r²SCAN predicts that intermetallic Gd2Ni in R-3m has a formation energy from the elements of -0.1 eV per atom.
r²SCAN gives GdNiAl2 in Cmcm a formation energy from the elements of -0.6 eV per atom.
r2SCAN+rVV10 gives ZrTaTe4 in C2/m a formation energy from the elements of -0.7 eV per atom.
GGA-PBE gives intermetallic OsRh3 in P4/mmm a formation energy from the elements of 0.0 eV per atom.
r²SCAN gives LiAlSnO4 (lithium aluminum tin oxide) in Imma a formation energy from the elements of -2.4 eV per atom.
r²SCAN predicts that intermetallic PrCuGa3 in I4mm has a formation energy from the elements of -0.6 eV per atom.
r2SCAN+rVV10 predicts that SnInAsO6 in P312 has a formation energy from the elements of -1.7 eV per atom.
r²SCAN gives TmCuO2 in P63/mmc a formation energy from the elements of -2.7 eV per atom.
r²SCAN gives orthorhombic perovskite RhSmO3 a formation energy from the elements of -2.4 eV per atom.
r²SCAN predicts that intermetallic LaPdGa2 in Cmcm (ISPIN = 1) has a formation energy from the elements of -0.8 eV per atom.
HSE06+D3 gives ThBeAsN in P4/nmm a formation energy from the elements of -1.3 eV per atom.
r²SCAN predicts that VAs (vanadium arsenide) in Cmcm has a formation energy from the elements of -0.7 eV per atom.